First-principles data

* Ir at the Cu/TiN coincidence phase boundary with (111) planes facing each other and N-terminated TiN, lowest-energy site, one solute atom per 0.66 nm², 4:3 surface unit cell match, twist angle 30°, TiN strain -2.4% and -2.4%: DFT-r2SCAN (remark: an idealized interface, with no sites tried inside the TiN) smallest Ir-Cu spacing around the Ir solute 2.55 Å, Q_Bader(Ir solute) -0.66 e, Hirshfeld-partitioned magnetic moment of solute Ir 0.00 μ_B, volume of the Voronoi polyhedron around the Ir solute 12.0 Å^3